Simulation summary

We ran DFT-r2SCAN on KEr2Cu3Se5 in No. 63 and found that its E_f is -1.3 eV atom⁻¹.
We ran r2SCAN+U on HgCrMoF6 in No. 163 and found that its J_s is 0.36 T.
When inverse trirutile Cr2WO6 is calculated with r2SCAN+U, the density of states effective mass for electrons is 1.2 m_0, the conduction band effective density of states N_c at 300 K is 3.1e+19 per cm³, the energy separation to the next conduction band of the same spin is 0.41 eV, the valence-band hole effective mass is 6.3 m_0, the hole DOS mass m_dh is 14 m_0 and the effective density of states in the valence band at 300 K is 1.3e+21 per cm³.
When ThCr2Si2-type BaZn2As2 is calculated with HSE06 + spin-orbit coupling, the smallest eigenvalue of the electron effective-mass tensor is 0.19 m_0, the electron effective mass along the heaviest direction is 1.2 m_0, the density of states effective mass for electrons is 0.34 m_0, the conduction band effective density of states N_c at 300 K is 5e+18 per cm³, the valence-band hole effective mass is 0.28 m_0 and the smallest eigenvalue of the hole effective mass tensor is 0.13 m_0.
When FePd5Zn4 in P4/mmm is calculated with DFT-r2SCAN, the J_s is 0.31 T and the spin polarisation at the Fermi level is -35 %.
We ran DFT-r2SCAN on Ba7Ge3N2 in No. 65 and found that its real part of the dielectric constant at a wavelength of 633 nm is 8.2 and its Im(ε) at 633 nm is 13.
We ran r2SCAN+rVV10 on PdInBi in No. 63 and found that its absorptive part of the interband relative permittivity at 0.5 eV is 40, its absorptive part of the interband relative permittivity at 0.75 eV is 33, its absorptive part of the interband relative permittivity at 1 eV is 36, its absorptive part of the interband relative permittivity at 1.25 eV is 29, its absorptive part of the interband relative permittivity at 1.5 eV is 30 and its absorptive part of the interband relative permittivity at 2 eV is 23.
We ran DFT-r2SCAN on La2PtIn3 in No. 194 and found that its real part of the dielectric constant at a wavelength of 633 nm is -0.11 and its Im(ε) at 633 nm is 25.
We ran r2SCAN+rVV10 on C20H22F6S2Sb in No. 2 and found that its C 2p orbital occupancy per atom is 2.9, its mean energy of the filled carbon 2p states measured from the valence band edge is -4.85 eV, its Sb 5s orbital occupancy per atom is 0.6, its mean energy of the filled antimony 5s states measured from the valence band edge is -10.01 eV, its Sb 5p orbital occupancy per atom is 0.8 and its mean energy of the filled antimony 5p states measured from the valence band edge is -6.90 eV.
We ran DFT-r2SCAN on Sr2NiRh3Sn4 in No. 115 and found that its bare conduction-electron plasma energy E_p is 4.06 eV, its minimum unscreened plasma energy over polarizations is 2.54 eV, its first (lowest) plasmon energy is 11.87 eV, its plasmonic figure of merit −ε′/ε″ at 633 nm is 0.57, its solar-weighted absorptance of an optically thick sample is 36 % and its fraction of daylight transmitted by a 10-nm-thick film is 40 %.
We ran DFT-r2SCAN on Hf2TiZn in No. 123 and found that its single-crystal elastic constant C11 is 151 GPa, its single-crystal elastic constant C12 is 76.8 GPa, its single-crystal elastic constant C13 is 107 GPa, its single-crystal elastic constant C33 is 123 GPa, its single-crystal elastic constant C44 is 83.1 GPa and its single-crystal elastic constant C66 is 42.7 GPa.
When Sr4Zn2GaSi5 in No. 187 is calculated with DFT-r2SCAN, the intensity reflection coefficient at 450 nm is 40 %, the intensity reflection coefficient at 550 nm is 33 %, the intensity reflection coefficient at 633 nm is 35 % and the intensity reflection coefficient at 650 nm is 35 %.
When Ba3Mg8Ag3 in No. 71 is calculated with DFT-r2SCAN, the Fermi-level density of states is 0.53 per eV per atom.
When BaLa2Mg3 in P4/mmm is calculated with DFT-r2SCAN, the volume is 35 A^3/atom.
We ran DFT-r2SCAN on Y3Mg2AgAu2In in No. 38 and found that its plasma frequency is 3.71 eV, its square root of the mean-square Fermi velocity is 4.36 ×10⁵ m/s, its λ × ρ_0 is 17.5 ×10⁻¹⁶ Ω m², its minimum plasma frequency is 2.78 eV, its ħω_p (max) is 5.07 eV and its resistivity–mean free path product along the best axis is 9.51 ×10⁻¹⁶ Ω m².
When LaRhPdGe2 in No. 129 is calculated with DFT-r2SCAN, the volume is 19 A^3/atom.